Computed values

DFT (PBEsol) run on Rb3AgI4 (rubidium silver iodide) (space group Cmmm, no. 65) finished: G_VRH = 5.05 GPa, modulus of elasticity (Hill average) = 12.87 GPa, Poisson's ratio (Voigt–Reuss–Hill average) = 0.275, isotropic aggregate V_P = 1.970 km s⁻¹, v_t (polycrystal) = 1.098 km s⁻¹
PET-MAD-S 1.6 (machine-learned potential) run on Zn2AsBr (space group I-42d, no. 122) finished: G_VRH = 17.50 GPa, modulus of elasticity (Hill average) = 46.03 GPa, C11 = 53.77 GPa, C12 = 33.63 GPa, C13 = 32.85 GPa, C33 = 69.30 GPa
Stillinger-Weber (force field) run on Hg4SSe2Te (space group I-42m) finished: G_VRH = 18.57 GPa, modulus of elasticity (Hill average) = 49.85 GPa, C11 = 71.20 GPa, C12 = 43.27 GPa, C13 = 43.42 GPa, C33 = 70.97 GPa
PET-OMAD-S (machine-learned potential) run on ordered KMg0.5Cd0.5As (space group P-4m2, no. 115) finished: G_VRH = 17.97 GPa, modulus of elasticity (Hill average) = 44.34 GPa, C11 = 66.49 GPa, C12 = 9.80 GPa, C13 = 14.88 GPa, C33 = 41.45 GPa
MACE-MPA-0+D3(BJ) (machine-learned potential) run on CaPbCdO2ICl (space group Cm, no. 8) finished: G_VRH = 17.93 GPa, modulus of elasticity (Hill average) = 47.13 GPa, maximum phonon frequency at Γ (simulation cell) = 488.9 cm-1, mixing energy relative to CaPbCdO2Cl2 and CaPbCdO2I2 in the Cm structure = 4.684 meV per atom, Poisson's ratio (Voigt–Reuss–Hill average) = 0.314, isotropic aggregate V_P = 3.406 km s⁻¹
DFT (PBEsol) run on InGa2Al3Sb6 (indium gallium aluminum antimonide) (space group P3m1, no. 156) finished: G_VRH = 26.61 GPa, modulus of elasticity (Hill average) = 67.89 GPa, C11 = 88.96 GPa, C12 = 35.28 GPa, C13 = 24.92 GPa, C33 = 105.7 GPa
PET-OMAD-S (machine-learned potential) run on TaAs2 (tantalum arsenide) (space group P-1, no. 2) finished: G_VRH = 84.23 GPa, modulus of elasticity (Hill average) = 209.1 GPa, Poisson's ratio (Voigt–Reuss–Hill average) = 0.241, isotropic aggregate V_P = 4.886 km s⁻¹, v_t (polycrystal) = 2.854 km s⁻¹, θ_D from the mean sound velocity = 361.6 K
PET-MAD-S 1.6+D3(BJ) (machine-learned potential) run on ordered ZnS0.25Se0.5Te0.25 (space group I-42m, no. 121) finished: G_VRH = 29.42 GPa, modulus of elasticity (Hill average) = 76.19 GPa, C11 = 86.46 GPa, C12 = 49.20 GPa, C13 = 49.74 GPa, C33 = 86.51 GPa
PET-OMAD-S (machine-learned potential) run on Pd-Ag compound PdAg (space group P-6m2, no. 187) finished: G_VRH = 52.33 GPa, modulus of elasticity (Hill average) = 140.7 GPa, C11 = 235.6 GPa, C12 = 128.5 GPa, C13 = 94.78 GPa, C33 = 249.7 GPa
PET-OMat-S (machine-learned potential) run on Mg-Lu-Au-Zn compound MgLuAu2Zn2 (space group P-3m1, no. 164) finished: G_VRH = 31.78 GPa, modulus of elasticity (Hill average) = 84.46 GPa, C11 = 154.3 GPa, C12 = 87.42 GPa, C13 = 49.22 GPa, C33 = 97.75 GPa
SevenNet-0 (machine-learned potential) run on Ga4PBiSb2 (space group Pmm2, no. 25) finished: G_VRH = 15.51 GPa, modulus of elasticity (Hill average) = 41.41 GPa, Poisson's ratio (Voigt–Reuss–Hill average) = 0.335, isotropic aggregate V_P = 3.333 km s⁻¹, v_t (polycrystal) = 1.662 km s⁻¹, θ_D from the mean sound velocity = 182.5 K
MACE-MPA-0 (machine-learned potential) run on Y-Ag-Zn compound Y3AgZn2 (space group P4/mmm, no. 123) finished: G_VRH = 32.13 GPa, modulus of elasticity (Hill average) = 81.70 GPa, C11 = 90.58 GPa, C12 = 44.69 GPa, C13 = 44.27 GPa, C33 = 88.41 GPa
SevenNet-l3i5 (machine-learned potential) run on TlNbO4 (thallium niobium oxide) (space group Pnc2, no. 30) finished: G_VRH = 35.12 GPa, modulus of elasticity (Hill average) = 95.61 GPa, Poisson's ratio (Voigt–Reuss–Hill average) = 0.361, isotropic aggregate V_P = 4.648 km s⁻¹, v_t (polycrystal) = 2.167 km s⁻¹, θ_D from the mean sound velocity = 306.1 K
DFT (PBEsol) run on SbScF6 (space group R-3) finished: G_VRH = 14.08 GPa, modulus of elasticity (Hill average) = 26.64 GPa, C11 = 26.52 GPa, C12 = -13.39 GPa, C13 = 6.15 GPa
PET-OMAD-S+D3(BJ) (machine-learned potential) run on Ba4MgTe5 (barium magnesium telluride) (space group R-3m, no. 166) finished: G_VRH = 18.65 GPa, modulus of elasticity (Hill average) = 48.09 GPa, C11 = 56.64 GPa, C12 = 25.57 GPa, C13 = 29.74 GPa, C33 = 59.98 GPa
PET-OMAD-S (machine-learned potential) run on Ta4GeC2P (space group P-6m2, no. 187) finished: G_VRH = 117.7 GPa, modulus of elasticity (Hill average) = 298.8 GPa, C11 = 327.3 GPa, C12 = 128.2 GPa, C13 = 176.5 GPa, C33 = 337.3 GPa
DFT (PBEsol) run on MgCdHgZnO4 (space group Cm) finished: G_VRH = 22.69 GPa, modulus of elasticity (Hill average) = 63.74 GPa, maximum phonon frequency at Γ (simulation cell) = 527.5 cm-1, mixing energy relative to MgCd2ZnO4 and MgHg2ZnO4 in the Cm structure = -1.291 meV per atom, Poisson's ratio (Voigt–Reuss–Hill average) = 0.405, isotropic aggregate V_P = 4.525 km s⁻¹
GFN1-xTB (tight binding) run on Nb-Pt compound Nb7Pt (space group P4/mmm, no. 123) finished: G_VRH = 41.81 GPa, modulus of elasticity (Hill average) = 111.2 GPa, C11 = 146.9 GPa, C12 = 86.14 GPa, C13 = 91.59 GPa, C33 = 147.8 GPa
DFT-LDA run on Cs4TlCl5 (cesium thallium chloride) (space group I4, no. 79) finished: G_VRH = 8.14 GPa, modulus of elasticity (Hill average) = 21.48 GPa, C11 = 42.53 GPa, C12 = 11.52 GPa, C13 = 6.85 GPa
PET-OMat-S (machine-learned potential) run on Hf2TaInC (hafnium tantalum indium carbide) (space group P4/mmm, no. 123) finished: G_VRH = 62.00 GPa, modulus of elasticity (Hill average) = 163.7 GPa, C11 = 243.1 GPa, C12 = 92.61 GPa, C13 = 92.98 GPa, C33 = 339.6 GPa
DFT (PBEsol) run on Al3NPAs (space group Imm2) finished: G_VRH = 50.52 GPa, modulus of elasticity (Hill average) = 130.0 GPa, Poisson's ratio (Voigt–Reuss–Hill average) = 0.287, theoretical Vickers hardness (H_v, empirical model) = 7.628 GPa, isotropic aggregate V_P = 7.194 km s⁻¹
SevenNet-0 (machine-learned potential) run on NbMo2CN2 (space group Amm2) finished: G_VRH = 124.1 GPa, modulus of elasticity (Hill average) = 329.3 GPa, Poisson's ratio (Voigt–Reuss–Hill average) = 0.326, isotropic aggregate V_P = 7.558 km s⁻¹, v_t (polycrystal) = 3.837 km s⁻¹, θ_D from the mean sound velocity = 581.7 K
MACE-MPA-0 (machine-learned potential) run on YVIr2Al (space group I-4m2) finished: G_VRH = 39.04 GPa, modulus of elasticity (Hill average) = 106.9 GPa, C11 = 173.1 GPa, C12 = 106.2 GPa, C13 = 121.3 GPa, C33 = 193.8 GPa
PET-OMAD-S+D3(BJ) (machine-learned potential) run on Cs2MgC2O6 (space group R-3m) (remark: doubtful: it relaxed to a cell whose proportions differ from the given one's by over 8%) finished: G_VRH = 22.37 GPa, modulus of elasticity (Hill average) = 57.72 GPa, Poisson's ratio (Voigt–Reuss–Hill average) = 0.290, isotropic aggregate V_P = 4.173 km s⁻¹, v_t (polycrystal) = 2.270 km s⁻¹, θ_D from the mean sound velocity = 310.9 K